Simulation summary

[r2SCAN+rVV10] tetragonal Al₂SbAs (P-4m2), Ti-on-Al substitution, chemically ordered alloy: distance from the Ti atom to its nearest neighbour, As (charge +1) = 2.50 Å, displacement of the Ti atom from the lattice site (charge +1) = 0.13 Å, distance from the Ti atom to its nearest neighbour, As (charge 0) = 2.53 Å, displacement of the Ti atom from the lattice site (charge 0) = 0.23 Å, distance from the Ti atom to its nearest neighbour, As (charge -1) = 2.57 Å, displacement of the Ti atom from the lattice site (charge -1) = 0.14 Å